DFT results

Q: What does PBEsol on rescaled r²SCAN geometries give for a freestanding 0.85 nm (110) film of cubic OsAl in Pm-3m (4-layer slab at 300 K, current in the [1-10] direction) (remark: not checked against measurements)?
A: The Sharvin conductance per width GSh/W at a Fermi-level offset of -0.2 eV is 11.0 G₀/nm, the Sharvin conductance per width GSh/W at a Fermi-level offset of -0.1 eV is 11.1 G₀/nm, the Sharvin conductance per width GSh/W at a Fermi-level offset of +0.1 eV is 10.8 G₀/nm and the Sharvin conductance per width GSh/W at a Fermi-level offset of +0.2 eV is 9.74 G₀/nm.

Task: estimate the r2SCAN result for a freestanding 0.78 nm (110) film of cubic TaN (tantalum nitride) in Fm-3m (5-layer slab at 300 K, current in the [1-10] direction) (remark: not checked against measurements; magnetic here, unlike the bulk, perhaps spuriously).
Answer: Sharvin conductance per width GSh/W at a Fermi-level offset of -0.2 eV 6.54 G₀/nm, Sharvin conductance per width GSh/W at a Fermi-level offset of -0.1 eV 6.46 G₀/nm, Sharvin conductance per width GSh/W at a Fermi-level offset of +0.1 eV 5.90 G₀/nm and Sharvin conductance per width GSh/W at a Fermi-level offset of +0.2 eV 5.55 G₀/nm

Task: estimate the PBEsol on rescaled r²SCAN geometries result for a freestanding 1.19 nm (111) film of cubic Ag (silver) in Fm-3m (5 atomic layers thick, top surface covered by an ordered fluorine overlayer at 6.9 atoms nm⁻², T = 300 K, current ∥ [10-1]) (remark: not checked against measurements).
Answer: Sharvin conductance per width GSh/W at a Fermi-level offset of -0.2 eV 10.1 G₀/nm, Sharvin conductance per width GSh/W at a Fermi-level offset of -0.1 eV 9.81 G₀/nm, Sharvin conductance per width GSh/W at a Fermi-level offset of +0.1 eV 9.51 G₀/nm and Sharvin conductance per width GSh/W at a Fermi-level offset of +0.2 eV 9.88 G₀/nm

Q: What does PBEsol on rescaled r²SCAN geometries give for a freestanding 0.23 nm (0001) film of hexagonal Ti (titanium) in P6_3/mmc (conduction along [1-100] at 300 K, thickness of 1 atomic plane) (remark: not checked against measurements)?
A: The width-normalized ballistic conductance is 5.56 G₀/nm, the area-normalized ballistic conductance is 1.88 ×10¹⁵ S/m², the area-normalized ballistic conductance relative to bulk is 2.98, the conductivity ratio σ/σ_bulk assuming equal, constant relaxation times is 4.07 and the ratio of majority-spin to total ballistic conductance is 76 %.

Q: What does RPBE on rescaled r²SCAN geometries give for a freestanding 4.96 nm (010) film of orthorhombic TiSi2 (titanium disilicide) in Cmcm (36-atomic-layer slab, both surfaces Si-terminated, unrelaxed spacing of 1.99 Å to the subsurface Ti layer, T = 300 K, transport along [100]) (remark: not checked against measurements)?
A: The width-normalized ballistic conductance is 23.7 G₀/nm, the area-normalized ballistic conductance is 0.367 ×10¹⁵ S/m², the area-normalized ballistic conductance relative to bulk is 1.03 and the conductivity ratio σ/σ_bulk assuming equal, constant relaxation times is 0.951.

Task: estimate the PBEsol on rescaled r²SCAN geometries result for a free-standing 0.42 nm thick (10-10) film of Ni2Al3 in P-3m1 (4 atomic layers, both faces Al-terminated, 300 K, current along [1-210]) (remark: not checked against measurements; very sensitive to the Fermi level).
Answer: Sharvin conductance per width GSh/W at a Fermi-level offset of -0.2 eV 1.49 G₀/nm, Sharvin conductance per width GSh/W at a Fermi-level offset of -0.1 eV 0.988 G₀/nm, Sharvin conductance per width GSh/W at a Fermi-level offset of +0.1 eV 4.50 G₀/nm and Sharvin conductance per width GSh/W at a Fermi-level offset of +0.2 eV 5.21 G₀/nm

Q: What does RPBE on rescaled r²SCAN geometries give for a freestanding 0.7 nm (01-11) film of trigonal Ta2N (ditantalum nitride) in P-3m1 (9-atomic-layer slab, both surfaces Ta-terminated, unrelaxed spacing of 0.18 Å to the subsurface N layer, T = 300 K, transport along [11-2-3]) (remark: not checked against measurements)?
A: The width-normalized ballistic conductance is 4.29 G₀/nm, the area-normalized ballistic conductance is 0.469 ×10¹⁵ S/m², the area-normalized ballistic conductance relative to bulk is 0.560 and the conductivity ratio σ/σ_bulk assuming equal, constant relaxation times is 0.355.

Task: estimate the PBEsol result for a free-standing 1.21 nm thick (100) film of Ni in Fm-3m (7 atomic layers, 300 K, current along [011]) (remark: not checked against measurements).
Answer: Sharvin conductance per width GSh/W at a Fermi-level offset of -0.2 eV 25.5 G₀/nm, Sharvin conductance per width GSh/W at a Fermi-level offset of -0.1 eV 25.6 G₀/nm, Sharvin conductance per width GSh/W at a Fermi-level offset of +0.1 eV 24.2 G₀/nm and Sharvin conductance per width GSh/W at a Fermi-level offset of +0.2 eV 22.4 G₀/nm

Task: estimate the r2SCAN result for a freestanding 1.07 nm (100) film of cubic Al2Sc in Fd-3m (11 atomic layers, Al-terminated on both faces, 300 K, current along the more conductive in-plane <110> axis) (remark: not checked against measurements).
Answer: Sharvin conductance per width GSh/W at a Fermi-level offset of -0.2 eV 4.68 G₀/nm, Sharvin conductance per width GSh/W at a Fermi-level offset of -0.1 eV 5.10 G₀/nm, Sharvin conductance per width GSh/W at a Fermi-level offset of +0.1 eV 5.13 G₀/nm and Sharvin conductance per width GSh/W at a Fermi-level offset of +0.2 eV 5.85 G₀/nm

Task: estimate the PBEsol + non-self-consistent spin-orbit coupling on rescaled r²SCAN geometries result for a freestanding 1.9 nm (10-10) film of trigonal Pd2Al3 in P-3m1 (16-atomic-layer slab, Al termination on both surfaces, 300 K, current ∥ [0001]) (remark: not checked against measurements).
Answer: width-normalized ballistic conductance 8.44 G₀/nm, area-normalized ballistic conductance 0.345 ×10¹⁵ S/m², area-normalized ballistic conductance relative to bulk 0.768 and conductivity ratio σ/σ_bulk assuming equal, constant relaxation times 0.699

Q: What does RPBE on rescaled r²SCAN geometries give for a freestanding 1.06 nm (100) film of cubic TiN (titanium nitride) in Fm-3m (5 atomic layers thick, top surface covered by an ordered fluorine overlayer at 5.6 atoms nm⁻², T = 300 K, current ∥ [001]) (remark: not checked against measurements)?
A: The width-normalized ballistic conductance is 13.6 G₀/nm, the area-normalized ballistic conductance is 0.985 ×10¹⁵ S/m², the area-normalized ballistic conductance relative to bulk is 0.897, the conductivity ratio σ/σ_bulk assuming equal, constant relaxation times is 0.784 and the ballistic conductance normalised by that of the bare film for the same transport direction is 0.849.

Task: estimate the PBEsol + non-self-consistent spin-orbit coupling on rescaled r²SCAN geometries result for a freestanding 2.25 nm (100) film of cubic HfN (hafnium nitride) in Fm-3m (10-layer slab at 300 K, current in the [011] direction) (remark: not checked against measurements).
Answer: width-normalized ballistic conductance 29.7 G₀/nm, area-normalized ballistic conductance 1.03 ×10¹⁵ S/m², area-normalized ballistic conductance relative to bulk 0.895 and conductivity ratio σ/σ_bulk assuming equal, constant relaxation times 0.790

Task: estimate the RPBE on rescaled r²SCAN geometries result for a freestanding 3.96 nm (010) film of orthorhombic ZrSi2 (zirconium disilicide) in Cmcm (26-atomic-layer slab, both surfaces Si-terminated, unrelaxed spacing of 2.14 Å to the subsurface Zr layer, T = 300 K, transport along [001]) (remark: not checked against measurements).
Answer: Sharvin conductance per width GSh/W at a Fermi-level offset of -0.2 eV 19.2 G₀/nm, Sharvin conductance per width GSh/W at a Fermi-level offset of -0.1 eV 19.5 G₀/nm, Sharvin conductance per width GSh/W at a Fermi-level offset of +0.1 eV 20.7 G₀/nm and Sharvin conductance per width GSh/W at a Fermi-level offset of +0.2 eV 21.0 G₀/nm

Q: What does r2SCAN give for a freestanding 1.21 nm (110) film of cubic Rh (rhodium metal) in Fm-3m (9 atomic layers thick, top surface covered by an ordered fluorine overlayer at 9.8 atoms nm⁻², T = 300 K, current ∥ [001]) (remark: not checked against measurements; magnetic here, unlike the bulk, perhaps spuriously; functionals differ widely on its moments)?
A: The width-normalized ballistic conductance is 15.4 G₀/nm, the area-normalized ballistic conductance is 0.988 ×10¹⁵ S/m², the area-normalized ballistic conductance relative to bulk is 0.415, the conductivity ratio σ/σ_bulk assuming equal, constant relaxation times is 0.200, the ratio of majority-spin to total ballistic conductance is 53 % and the ballistic conductance normalised by that of the bare film for the same transport direction is 0.679.

Task: estimate the r2SCAN result for a free-standing 1.17 nm thick (10-10) film of Ru in P63/mmc (10 atomic layers, both faces Ru-terminated and cut 0.78 Å above the next layer, with 8.7 Cl atoms/nm² adsorbed in an ordered layer on the top face, 300 K, current along [0001]) (remark: not checked against measurements; magnetic here, unlike the bulk, perhaps spuriously; functionals differ widely on its moments; the adsorbed atoms are so close that they probably repel and overlap).
Answer: width-normalized ballistic conductance 13.1 G₀/nm, area-normalized ballistic conductance 0.868 ×10¹⁵ S/m², area-normalized ballistic conductance relative to bulk 0.517, conductivity ratio σ/σ_bulk assuming equal, constant relaxation times 0.281, ratio of majority-spin to total ballistic conductance 52 % and ballistic conductance normalised by that of the bare film for the same transport direction 0.809

Q: What does PBEsol on rescaled r²SCAN geometries give for a freestanding 2.95 nm (001) film of tetragonal NbAs (niobium arsenide) in I4_1md (thickness: 20 atomic layers, termination: asymmetric (Nb on top), top-side adsorbate: ordered H at 8.3 atoms/nm², temperature: 300 K, transport axis: in-plane <100> with the higher conductance) (remark: not checked against measurements; functionals differ widely on its moments)?
A: The width-normalized ballistic conductance is 9.55 G₀/nm, the area-normalized ballistic conductance is 0.253 ×10¹⁵ S/m², the area-normalized ballistic conductance relative to bulk is 4.66, the conductivity ratio σ/σ_bulk assuming equal, constant relaxation times is 3.60 and the ballistic conductance normalised by that of the bare film for the same transport direction is 1.06.

Task: estimate the PBEsol on rescaled r²SCAN geometries result for a freestanding 1.28 nm (0001) film of hexagonal WC (tungsten carbide) in P-6m2 (9 atomic layers, W-terminated on both sides, ordered N adlayer of 6.8 atoms/nm² on the top surface, T = 300 K, transport along [1-100]) (remark: not checked against measurements).
Answer: Sharvin conductance per width GSh/W at a Fermi-level offset of -0.2 eV 7.95 G₀/nm, Sharvin conductance per width GSh/W at a Fermi-level offset of -0.1 eV 7.92 G₀/nm, Sharvin conductance per width GSh/W at a Fermi-level offset of +0.1 eV 7.33 G₀/nm and Sharvin conductance per width GSh/W at a Fermi-level offset of +0.2 eV 6.17 G₀/nm

Task: estimate the RPBE on rescaled r²SCAN geometries result for a freestanding 1.13 nm (11-20) film of hexagonal MoP (molybdenum phosphide) in P-6m2 (7 atomic layers thick, top surface covered by an ordered hydrogen overlayer at 5.6 atoms nm⁻², T = 300 K, current ∥ [0001]) (remark: not checked against measurements; functionals differ widely on its moments).
Answer: Sharvin conductance per width GSh/W at a Fermi-level offset of -0.2 eV 6.71 G₀/nm, Sharvin conductance per width GSh/W at a Fermi-level offset of -0.1 eV 6.36 G₀/nm, Sharvin conductance per width GSh/W at a Fermi-level offset of +0.1 eV 7.23 G₀/nm and Sharvin conductance per width GSh/W at a Fermi-level offset of +0.2 eV 6.94 G₀/nm

Task: estimate the r2SCAN result for a free-standing 0.8 nm thick (100) film of CuAl2 in I4/mcm (8 atomic layers, both faces Al-terminated and cut 1.09 Å above the next Al layer, with 3.5 Cl atoms/nm² adsorbed in an ordered layer on the top face, 300 K, current along [010]) (remark: not checked against measurements).
Answer: Sharvin conductance per width GSh/W at a Fermi-level offset of -0.2 eV 6.86 G₀/nm, Sharvin conductance per width GSh/W at a Fermi-level offset of -0.1 eV 7.24 G₀/nm, Sharvin conductance per width GSh/W at a Fermi-level offset of +0.1 eV 7.78 G₀/nm and Sharvin conductance per width GSh/W at a Fermi-level offset of +0.2 eV 7.43 G₀/nm

Task: estimate the RPBE on rescaled r²SCAN geometries result for a freestanding 1.3 nm (110) film of cubic Al3Sc (scandium trialuminide) in Pm-3m (9 atomic layers, Al-terminated on both sides, ordered Cl adlayer of 4.2 atoms/nm² on the top surface, T = 300 K, transport along [001]) (remark: not checked against measurements).
Answer: width-normalized ballistic conductance 8.88 G₀/nm, area-normalized ballistic conductance 0.523 ×10¹⁵ S/m², area-normalized ballistic conductance relative to bulk 0.911, conductivity ratio σ/σ_bulk assuming equal, constant relaxation times 0.610 and ballistic conductance normalised by that of the bare film for the same transport direction 0.860

Task: estimate the RPBE on rescaled r²SCAN geometries result for a freestanding 0.46 nm (100) film of cubic Nb3Al (triniobium aluminide) in Pm-3n (3 atomic planes, top and bottom surfaces both Al/Nb-terminated, 300 K, in-plane transport along the more conductive <100> direction) (remark: not checked against measurements; functionals differ widely on its moments).
Answer: width-normalized ballistic conductance 4.29 G₀/nm, area-normalized ballistic conductance 0.724 ×10¹⁵ S/m², area-normalized ballistic conductance relative to bulk 0.754, conductivity ratio σ/σ_bulk assuming equal, constant relaxation times 0.941 and ratio of majority-spin to total ballistic conductance 60 %

Q: What does RPBE on rescaled r²SCAN geometries give for a freestanding 1.31 nm (110) film of tetragonal Ru2Al3 in I4/mmm (6-layer slab at 300 K, current in the [1-1-1] direction) (remark: not checked against measurements)?
A: The width-normalized ballistic conductance is 6.75 G₀/nm, the area-normalized ballistic conductance is 0.396 ×10¹⁵ S/m², the area-normalized ballistic conductance relative to bulk is 1.23 and the conductivity ratio σ/σ_bulk assuming equal, constant relaxation times is 0.875.

Q: What does PBEsol + non-self-consistent spin-orbit coupling on rescaled r²SCAN geometries give for a free-standing 0.42 nm thick (01-12) film of Pt2Al3 in P-3m1 (6 atomic layers, 300 K, current along [2-1-10]) (remark: not checked against measurements)?
A: The Sharvin conductance per width GSh/W at a Fermi-level offset of -0.2 eV is 4.12 G₀/nm, the Sharvin conductance per width GSh/W at a Fermi-level offset of -0.1 eV is 4.14 G₀/nm, the Sharvin conductance per width GSh/W at a Fermi-level offset of +0.1 eV is 2.53 G₀/nm and the Sharvin conductance per width GSh/W at a Fermi-level offset of +0.2 eV is 2.30 G₀/nm.

Task: estimate the PBEsol on rescaled r²SCAN geometries result for a freestanding 0.88 nm (110) film of tetragonal Os2Al3 in I4/mmm (4-layer slab at 300 K, current in the [1-10] direction) (remark: not checked against measurements).
Answer: Sharvin conductance per width GSh/W at a Fermi-level offset of -0.2 eV 7.09 G₀/nm, Sharvin conductance per width GSh/W at a Fermi-level offset of -0.1 eV 8.66 G₀/nm, Sharvin conductance per width GSh/W at a Fermi-level offset of +0.1 eV 5.95 G₀/nm and Sharvin conductance per width GSh/W at a Fermi-level offset of +0.2 eV 4.95 G₀/nm

Q: What does PBEsol + non-self-consistent spin-orbit coupling on rescaled r²SCAN geometries give for a freestanding 1.49 nm (11-20) film of hexagonal Al3Ir in P6_3/mmc (7-layer slab at 300 K, current in the [1-100] direction) (remark: not checked against measurements)?
A: The width-normalized ballistic conductance is 5.94 G₀/nm, the area-normalized ballistic conductance is 0.308 ×10¹⁵ S/m², the area-normalized ballistic conductance relative to bulk is 1.18 and the conductivity ratio σ/σ_bulk assuming equal, constant relaxation times is 1.11.

Task: estimate the RPBE on rescaled r²SCAN geometries result for a freestanding 0.22 nm (100) film of cubic TaC (tantalum carbide) in Fm-3m (conduction along [001] at 300 K, thickness of 1 atomic plane) (remark: not checked against measurements).
Answer: width-normalized ballistic conductance 1.77 G₀/nm, area-normalized ballistic conductance 0.609 ×10¹⁵ S/m², area-normalized ballistic conductance relative to bulk 0.656, conductivity ratio σ/σ_bulk assuming equal, constant relaxation times 0.307 and ratio of majority-spin to total ballistic conductance 92 %

Task: estimate the r2SCAN result for a freestanding 1.25 nm (110) film of cubic PtAl2 (platinum dialuminide) in Fm-3m (6-layer slab at 300 K, current in the [1-10] direction) (remark: not checked against measurements).
Answer: width-normalized ballistic conductance 10.5 G₀/nm, area-normalized ballistic conductance 0.649 ×10¹⁵ S/m², area-normalized ballistic conductance relative to bulk 0.729 and conductivity ratio σ/σ_bulk assuming equal, constant relaxation times 0.523

Q: What does RPBE on rescaled r²SCAN geometries give for a free-standing 3 nm thick (010) film of NiSi in Pnma (18 atomic layers, with 3.5 H atoms/nm² adsorbed in an ordered layer on the top face, 300 K, current along [001]) (remark: not checked against measurements)?
A: The Sharvin conductance per width GSh/W at a Fermi-level offset of -0.2 eV is 13.6 G₀/nm, the Sharvin conductance per width GSh/W at a Fermi-level offset of -0.1 eV is 13.9 G₀/nm, the Sharvin conductance per width GSh/W at a Fermi-level offset of +0.1 eV is 13.5 G₀/nm and the Sharvin conductance per width GSh/W at a Fermi-level offset of +0.2 eV is 14.0 G₀/nm.

Task: estimate the r2SCAN result for a freestanding 1.91 nm (110) film of cubic ScAl in Pm-3m (8-layer slab at 300 K, current in the [1-10] direction) (remark: not checked against measurements).
Answer: Sharvin conductance per width GSh/W at a Fermi-level offset of -0.2 eV 8.80 G₀/nm, Sharvin conductance per width GSh/W at a Fermi-level offset of -0.1 eV 9.29 G₀/nm, Sharvin conductance per width GSh/W at a Fermi-level offset of +0.1 eV 9.33 G₀/nm and Sharvin conductance per width GSh/W at a Fermi-level offset of +0.2 eV 10.1 G₀/nm